[r2SCAN] orthorhombic Al₄Rh₃ in Cmmm, elements: metals: formation energy of the most stable exchange antisite pair = 2.95 eV
[HSE06] tetragonal ScRbTe₂ in I4/mcm: computed E_g^dir = 2.18 eV, computed E_g (with SOC) = 2.12 eV
[r2SCAN+rVV10] cubic Cd₄TeSe₃ in P4̄3m: computed E_g^dir = 0.93 eV
[r2SCAN] orthorhombic Cu₂BaS₂: formation energy from the elements = -1.12 eV/atom
[r2SCAN] Sc5Ni8B6C7 in I4/mmm: volume = 10.1 Å³/atom
[r2SCAN] trigonal TaSc₂C₂ in P3̄m1: volume = 14.4 Å³/atom
[PBEsol] rhombohedral In₄MgTe₄ in R3̄m: volume = 29.5 Å³/atom
[r2SCAN+rVV10] monoclinic GaAgTeS in Cc: computed energy band gap = 1.09 eV
[a calculation of effective masses (r2SCAN on HSE06's structure, without spin-orbit coupling)] orthorhombic Sm₂BaO₄ in Pnma: splitting between the spin-up and spin-down conduction band minima = 0.00 eV, vertical energy gap from the conduction band edge to the next band up = 0.67 eV, minimum splitting between the top two valence bands near the VBM = 0.00 eV, effective hole mass m_h* along the direction of smallest mass = 3.92 m₀, highest hole effective mass in any crystal direction = 4.44 m₀, energy separation between the VBM and the opposite-spin valence band edge = 0.00 eV
[r2SCAN] NaSr3Mn4O12 in P-3m1, (10-10) surface: surface energy per unit area = 1.01 J/m^2
[r2SCAN] Y3Zr2InSn2 in Cmcm, (100) surface: non-dissociative CH₄ adsorption energy with the r2SCAN functional = -0.24 eV
[DD-RSH-CAM with spin-orbit coupling] orthorhombic AlInN₂ in Pna2₁: computed energy band gap = 3.22 eV; vs experimental value: Al0.5In0.5N (alloy, wurtzite, P63mc): optical gap = 2.56 eV (film, sputtered on sapphire, degenerate n-type 10^20-10^21 cm-3, Burstein-Moss shifted)